DFT results

crystal; space group; system; observed; functional; formation enthalpy [eV/atom]
fersmite (calcium metaniobate); -; -; formation enthalpy = -2675.2 kJ/mol (298 K); optB88-vdW; -3.16
hexagonal As1 C1 V2; P63/mmc; -; -; SCAN; -0.61
ZnSb2O6; P42/mnm; -; -; revPBE+D3; -1.36
orthorhombic cobalt monophosphide; -; -; formation enthalpy = -35 kcal/mol (298 K); DFT-r2SCAN; -0.51
Yb2CdS4 thiospinel; -; -; -; r2SCANh; -1.79
B1 calcium sulfide; -; -; formation enthalpy = -482 kJ/mol (cubic); DFT-r2SCAN; -2.46
ceria (CeO2); -; with r2SCAN cell and atomic positions; formation enthalpy = -1083 kJ/mol (298.15 K); RPA; -3.70
Th2Se5; Pbcn; -; -; DFT-HSE06; -1.74
wurtzite magnesium telluride; -; -; formation enthalpy = -208 kJ/mol (wurtzite (B4), 298 K); DFT-HSE06; -1.04
stannite copper cobalt tin sulfide; -; -; -; optB88-vdW; -0.38
tetragonal Ge3 Nb5; I4/mcm; -; -; HSEsol; -0.65
B32 LiIn; -; -; -; DFT-r2SCAN; -0.36